DFT results

Crystal; Space group; Functional; Remark; Surface energy [J/m²]
Ti2CN(10-14) surface; R-3m, #166; r²SCAN; -; 1.57
orthorhombic GeS(100) surface; Pnma, #62; r²SCAN+D4; -; 0.23
Sr3Al2O6(011) surface; P21/c, #14; r²SCAN; -; 1.14
Tl3Au5S4(11-20) surface; R-3m, #166; r²SCAN; perhaps lowered by a distortion; 0.22